First-principles data

When ZnCo₅Mn₄ [P4/mmm] is calculated with r²SCAN, the average Bader volume per Mn atom is 10.5 Å^3, the average Bader volume per Co atom is 12.3 Å^3 and the average Bader volume per Zn atom is 11.4 Å^3.
We ran r²SCAN on AuPt₂PdMg₄ [R3̄m] and found that its average Bader volume per Mg atom is 5.3 Å^3, its average Bader volume per Pd atom is 23.6 Å^3, its average Bader volume per Pt atom is 28.6 Å^3 and its average Bader volume per Au atom is 26.2 Å^3.
When La2MnGaO6 [P21/c] is calculated with r2SCAN+U, the average Bader volume per La atom is 17.4 Å^3, the average Bader volume per Mn atom is 7.6 Å^3, the average Bader volume per Ga atom is 6.8 Å^3 and the average Bader volume per O atom is 11.9 Å^3.
We ran r²SCAN on FeNi2AuN [P4/mmm] and found that its average Bader volume per Fe atom is 9.3 Å^3, its average Bader volume per Ni atom is 9.9 Å^3, its average Bader volume per Au atom is 19.2 Å^3 and its average Bader volume per N atom is 8.3 Å^3.
When C11H10AgF3N6O3S [P-1] is calculated with r2SCAN+rVV10, the average Bader volume per F atom is 15.2 Å^3.
When NpIn₂SrF₈ [Pmmm] is calculated with r2SCAN+U, the average Bader volume per Sr atom is 16.9 Å^3, the average Bader volume per In atom is 28.5 Å^3, the average Bader volume per Np atom is 15.7 Å^3 and the average Bader volume per F atom is 15.2 Å^3.
When BaCaMg2In4 [R-3m] is calculated with r²SCAN, the average Bader volume per Ba atom is 32.5 Å^3, the average Bader volume per Ca atom is 14.8 Å^3, the average Bader volume per Mg atom is 9.5 Å^3 and the average Bader volume per In atom is 42.5 Å^3.
When V₄C₂SbAs [P6̄m2] is calculated with r²SCAN, the average Bader volume per V atom is 9.1 Å^3, the average Bader volume per C atom is 11.6 Å^3, the average Bader volume per Sb atom is 23.3 Å^3 and the average Bader volume per As atom is 18.7 Å^3.
When HfRhP [Pnma] is calculated with r²SCAN, the average Bader volume per Hf atom is 12.6 Å^3, the average Bader volume per Rh atom is 16.2 Å^3 and the average Bader volume per P atom is 16.0 Å^3.
When Sc2Cu3Si [P63/mmc] is calculated with r²SCAN, the average Bader volume per Sc atom is 11.2 Å^3, the average Bader volume per Cu atom is 15.8 Å^3 and the average Bader volume per Si atom is 18.3 Å^3.
We ran r2SCAN+rVV10 on Rb2K2BeP2 [R-3m] and found that its average Bader volume per Rb atom is 32.1 Å^3, its average Bader volume per K atom is 24.9 Å^3, its average Bader volume per Be atom is 4.2 Å^3 and its average Bader volume per P atom is 54.8 Å^3.
We ran r²SCAN on TaRbSi₃O₉ [P6̄c2] and found that its average Bader volume per Rb atom is 26.7 Å^3, its average Bader volume per Ta atom is 8.8 Å^3, its average Bader volume per Si atom is 2.8 Å^3 and its average Bader volume per O atom is 16.8 Å^3.